At the HSE06 on r2SCAN geometries level, an O atom (bonded to 1 In, 1 Ga and 1 Zn at 1.87 to 2.09 Å) in amorphous InGaZnO4 (cooled at 3 K/ps) (defect-free, quenched sample 7) (remark: such values missed their lab check; a learned potential made the glass) shows a NQCC C_Q for ¹⁷O of 4.55 MHz.